Within MACE-MPA-0 (machine-learned potential), orthorhombic Ba2CdO3 in Immm is found to have a lowest optical phonon at the zone centre (negative if imaginary) of -114.3 cm⁻¹. Within N12, In4NP2Bi in Pmm2 is found to have a formation energy of 0.15 eV/atom. Within DFT-PBEsol, rhombohedral ordered GeS1.75Te0.25 in R3m (remark: without LO-TO splitting) is found to have a highest zone-center phonon of 332 cm-1. orthorhombic ordered Ta0.25Nb0.75Pt in Fmm2 was studied in DFT-PBEsol, where its longitudinal speed of sound in a polycrystal equals 5.086 km/s, its transverse speed of sound in a polycrystal equals 2.728 km/s and its elastic Debye temperature equals 360.6 K.